First-principles data

Na5Li(O2)3 (space group P-62m) by a fit to the RPA's screening (on r²SCAN's bands) => inverse screening length μ 1.34 Å⁻¹
Tb2O2Te (space group I4/mmm) by DFT (PBE) => ρ 8.06 g/cm^3, E_compound − E_competing phases -114 meV/atom
ScHfZrCl7 (space group C2) by HSE06 hybrid DFT => calculated lowest direct bandgap 0.52 eV
Ni5B (space group Cmcm) by r2SCAN meta-GGA => site magnetic moment (max.) 0.67 μ_B, saturation magnetisation μ_0M_s 0.00 T, unsigned degree of spin polarisation at EF 0.0 %, energy by which FM order is favored over the best competing order -8 meV per magnetic atom
NiAlF6 (space group R-3), double counting: following, kelvin: 600 by PBEsol+DMFT at 600 K => magnetic-ion contribution to the states at the poorer edge of the DMFT gap (0 if there is no gap or a wide band sets it) 71 %
Li4GdCd4 (space group I4/mmm) by r2SCAN meta-GGA => volume 19.9 Å³ per atom
Ta5Cu3Si4 (space group Cm) by DFT (PBE) => formation energy from the elements -0.40 eV atom⁻¹
SnO (space group R3c) by HSE06 hybrid DFT => calculated VBM–CBM gap 2.09 eV [measured: SnO (P4/nmm): band gap = 0.7 eV (indirect, approximate)]
Ba2RhNbO6 (space group Fm-3m) by r2SCAN meta-GGA => formation energy from the elements -2.67 eV atom⁻¹
CoSiF6 (space group P312) by r²SCAN+U => site magnetic moment (max.) 2.68 μ_B, saturation magnetisation μ_0M_s 0.00 T, energy by which FM order is favored over the best competing order -1 meV per magnetic atom
Fe2Si (space group P-3m1) by r2SCAN meta-GGA => ρ 7.30 g/cm^3, N(EF) 0.33 per eV per atom [measured: Fe2Si (phase not stated): density = 7 g/cm³]
WTe2 (space group Pa-3), no spin by r²SCAN+rVV10 => ρ 9.95 g/cm^3, E_coh per atom 4.06 eV atom⁻¹, N(EF) 1.37 per eV per atom [measured: WTe2 (Pmn21): density = 9.43 g/cm³]
CrO2 (space group I-42d) by r²SCAN+rVV10 => ρ 2.93 g/cm^3, E_coh per atom 5.08 eV atom⁻¹, N(EF) 0.096 per eV per atom [measured: CrO2 (P42/mnm): cohesive energy = 5.16 eV per atom; CrO2 (tetragonal, P42/mnm): density = 4.89 g/cm³ (298 K)]
Cs2La(N3)Te2 (space group P-3m1) by r2SCAN meta-GGA => volume 35.9 Å³ per atom
WReRuGa (space group F-43m) by DFT (PBE) => net spin moment 0.00 μB/atom
brucite (Mg(OH)2) by r²SCAN+rVV10 => calculated lowest direct bandgap 5.25 eV
Na3GdCl6 (space group R-3) by r²SCAN+rVV10 => calculated VBM–CBM gap 4.35 eV
Ba2FeTiO6 (space group Pmmm) by r²SCAN+U => net spin moment 0.40 μB/atom
PN3S2Cl4 (space group P1) by r²SCAN+D4 => ρ 2.05 g/cm^3, E_compound − E_competing phases 284 meV/atom
SrDyV2O6 (space group P-1) by r²SCAN+U => volume 11.4 Å³ per atom
Rb3VCl6 (space group R-3m) by r²SCAN+U => net spin moment 0.00 μB/atom
AgVCl6 (space group R-3) by G0W0 with the Wannier-Mott model (from r²SCAN) => lowest direct excitonic transition energy from G₀W₀ and the Bethe–Salpeter equation 0.92 eV
CeRh5As3 (space group Cmcm) by DFT (PBE) => formation energy from the elements -0.61 eV atom⁻¹
LaI3 (space group P-6) by r2SCAN meta-GGA => formation energy from the elements -1.75 eV atom⁻¹ [measured: LaI3 (orthorhombic, Cmcm): formation enthalpy = -700 kJ/mol]